Simulation summary

Within r²SCAN, Ru$_{2}$Rh$_{3}$ in C2/m, #12 is found to have an E$_{f}$ of 0.04 eV/atom.

Within r²SCAN, Sc2SCl2 in R-3m is found to have an E$_{f}$ of -2.22 eV/atom.

Rh$_{2}$Hg$_{2}$B in Cmcm, #63 was studied in r²SCAN, where its E$_{f}$ equals -0.13 eV/atom.

MnFeAl$_{4}$ in Cmmm, #65 was studied in r²SCAN, where its E$_{f}$ equals -0.20 eV/atom.

Within r²SCAN, Ba$_{4}$Si$_{2}$O in P2$_{1}$/m, #11 is found to have an E$_{f}$ of -1.04 eV/atom.

Within r2SCAN+rVV10, Ba$_{2}$Pd$_{2}$Ge in Fdd2, #43 is found to have an E$_{f}$ of -0.71 eV/atom.

MnAl2Si in P63/mmc was studied in r²SCAN, where its E$_{f}$ equals -0.18 eV/atom.

Within r²SCAN, KBiO$_{2}$ in C2/c, #15 is found to have an E$_{f}$ of -1.50 eV/atom.

Within r2SCAN+rVV10, orthorhombic copper(II) selenide is found to have an E$_{f}$ of -0.17 eV/atom. In experiments on it, the formation enthalpy is -36.8 kJ/mol (β, 298 K).

Within r²SCAN, Ca$_{5}$Ni$_{9}$P$_{7}$ in P$\bar{6}$, #174 is found to have an E$_{f}$ of -0.84 eV/atom.

Au$_{32}$O in Pm$\bar{3}$m, #221 (ISPIN = 1) was studied in r²SCAN, where its E$_{f}$ equals 0.05 eV/atom.

cobalt diphosphide in P2$_{1}$/c, #14 (ISPIN = 1) was studied in r²SCAN, where its E$_{f}$ equals -0.52 eV/atom.

Within PBE0, In$_{7}$CrSi$_{4}$F$_{24}$ in P$\bar{4}$3m, #215 is found to have an E$_{f}$ of -2.62 eV/atom.

Ca$_{2}$OSe in P4/nmm, #129 was studied in r2SCAN+rVV10, where its E$_{f}$ equals -2.73 eV/atom.

Within r²SCAN, Sn7SiO16 in Immm is found to have an E$_{f}$ of -1.94 eV/atom.

Within r2SCAN+rVV10, BeSiAs$_{2}$ in Pna2$_{1}$, #33 is found to have an E$_{f}$ of -0.28 eV/atom.